DFT results

Calculations on monoclinic W5Ti3 in Pm with hybrid DFT (HSE06) (remark: doubtful: it includes the strain energy of another functional's geometry) yield a formation energy per atom of 0.10 eV/atom.
With DFT (r2SCAN), we obtain for Au3Si in Cmmm a density ρ of 14.87 g/cc, a mean nearest-neighbour distance of 2.752 Å, a unit-cell edge length a of 5.504 Å, a length of lattice vector b of 7.652 Å, a c-axis length of 3.282 Å and a mean bond length between the Au site and its 12 nearest neighbours of 2.920 Å.
Calculations on tetragonal GeSi9 in I-4 with PET-OMAD-S (machine-learned potential) yield a cell volume per atom of 20.3 Å³ per atom.
With MACE-MPA-0 (machine-learned potential), we obtain for rhombohedral Cs2AgCl in R3m (remark: without LO-TO splitting) a highest phonon wavenumber at q = 0 (without LO–TO splitting) of 89 cm⁻¹.
Calculations on rhombohedral KLaSTe in R3m with DFT (r2SCAN) yield a maximum zone-centre phonon frequency ω_max of the modelled cell of 205.4 cm⁻¹.
With r2SCAN+D4, we obtain for In2Al5P3As4 in R3m a harmonic average of the effective mass of holes over crystal directions of 0.338 m_e.
With MACE-MPA-0 (machine-learned potential), we obtain for YGa3Al2 in P-3m1 a Voigt–Reuss–Hill shear modulus of 22.93 GPa, a Hill-averaged Young's modulus of 62.31 GPa, a second-order elastic constant C11 of 113.0 GPa, a second-order elastic constant C12 of 71.29 GPa, a second-order elastic constant C13 of 50.86 GPa and a second-order elastic constant C33 of 96.56 GPa.
Calculations on rhombohedral Ag5Sn in R32 with DFT (PBEsol) yield a bulk modulus K of 108 GPa.
Calculations on monoclinic K2LuGaO4 in P2/m with DFT (r2SCAN) (remark: without LO-TO splitting) yield a highest phonon wavenumber at q = 0 (without LO–TO splitting) of 564 cm⁻¹.
With DFT (r2SCAN), we obtain for tetragonal SrAl in I4/mmm a near-Fermi-level density of states (DOS, window half-width ≈ 0.2 eV) of 0.641 states/eV per atom.
With r2SCAN+rVV10, we obtain for tetragonal Ti4WCo3 in P4/mmm a formation energy per atom of -0.20 eV/atom.
Calculations on w-BN in P63mc (+1% biaxial strain in the (11-20) plane, other dimensions held) with PET-OMat-S (machine-learned potential) yield a strain-induced change in total energy of 3.696 meV per atom and an avg. in-plane stress (+ = tension) of 9.566 GPa.
Calculations on tetragonal WCo2Ni in I4/mmm with vdW-DF2 yield a near-Fermi-level density of states (DOS, window half-width ≈ 0.2 eV) of 1.255 states/eV per atom and an average band velocity magnitude at EF of 2.137 10⁵ m/s.
Calculations on rhombohedral SrTiF6 (strontium fluorotitanate) in R-3m (-1.5% biaxial strain in the (0001) plane) with SOGGA yield a lowest optical phonon frequency at Γ (imaginary shown as negative) of -59.09 cm⁻¹, an orientationally averaged electronic relative permittivity εr,∞ of 2.720, a direction-averaged n(0) of 1.649 and a refractive index difference ne − no of 0.041.
With SCAN, we obtain for tetragonal TaAu in P4/mmm (3 + 3 superlattice) a near-Fermi-level density of states (DOS, window half-width ≈ 0.4 eV) of 0.533 states/eV per atom.
With PBEsol0, we obtain for tetragonal KMgBi in P4/nmm a cell volume per atom of 32.7 Å³ per atom.
With DFT (r2SCAN), we obtain for rhombohedral Hf3N in R-3c a ρph(300 K) in the ab plane of 100.3 micro-ohm cm, a c-axis electron-phonon resistivity at 300 K of 48.77 micro-ohm cm, an electron-phonon mass enhancement parameter λ of 0.576 and an electronic mean free path at T = 300 K of 2.456 nm.
Calculations on Ag2TlPBr6 in R-3 with DFT (PBEsol) yield a cell volume per atom of 30.0 Å³ per atom.
Calculations on orthorhombic Rb2TlSbO4 in Imm2 with mBEEF yield a cell volume per atom of 23.4 Å³ per atom.
With MACE-MPA-0 (machine-learned potential), we obtain for Zr2Hf3Ir in R-3m a second-order elastic constant C44 of 52.56 GPa, a VRH Poisson's ratio of 0.305, a longitudinal sound speed in the polycrystalline material of 4.124 km/s, a transverse wave speed cT in a polycrystalline solid of 2.183 km/s and a Debye temperature from elastic constants of 262.7 K.
Calculations on rhombohedral Cd3BeSeTe3 in R3m with v2-sregTM yield a theoretical energy band gap of 0.82 eV.
Calculations on orthorhombic TaW3Mo4 in Pmmm with DFT (r2SCAN) (remark: doubtful) yield a near-Fermi-level density of states (DOS, window half-width ≈ 0.2 eV) of 0.476 states/eV per atom.
Calculations on tetragonal In3AlBi4 in P-4m2 (on the lattice of In3AlSb4) with B1WC (remark: doubtful: the run may have ended in a false, metastable or unconverged electronic or spin state) yield a theoretical energy band gap of 0.41 eV.
Calculations on trigonal In6NP2As3 in P3m1 (+2% biaxial strain in the (0001) plane, other dimensions held) with DFT (PBEsol) yield a strain-induced change in total energy of 8.796 meV per atom and an avg. in-plane stress (+ = tension) of 2.709 GPa.